rVV10 gives MgZn2Cl6 (C2/m) (under biaxial strain of -2.25% in the (001) plane) an average electron effective mass of 0.40 m0.

LDA predicts that NaRuS2 (P-3m1) has an incompressibility of 78 GPa.

HSE06 predicts that Cd5Sn3 (P4/mmm) (remark: doubtful: it relaxed to a cell whose proportions differ from the given one's by over 8%) has a ΔHf of 0.1 eV atom⁻¹.

PBEsol predicts that MnNi2InN (P4/mmm) (remark: doubtful) has a total magnetic moment per atom of 0.4 μB per atom.